r2SCAN gives Mg3Al3Sb3SO2 (Cm, No. 8) a volume of 22.3 Å³ per atom.

LDA predicts that Nb3WMo4 (P4/mmm, No. 123) has a volume of 15.8 Å³ per atom.

PBEsol predicts that ordered Na0.5Li0.5TaS2 (P-3m1, No. 164) has a volume of 16.4 Å³ per atom.

PBEsol gives NaCN (Cc, No. 9) a volume of 16.2 Å³ per atom.